* tetragonal MoRu2IrAl2 (space group I4mm): r²SCAN+SOC (remark: doubtful) mixing energy relative to MoIr3Al2 and MoRu3Al2 in the P4/mmm structure -22.50 meV/atom
* tetragonal Mo2IrRu5Al4 (space group I4/mmm): LDA (remark: doubtful: it includes the strain energy of another functional's geometry) mixing energy relative to MoIr3Al2 and MoRu3Al2 in the P4/mmm structure -25.81 meV/atom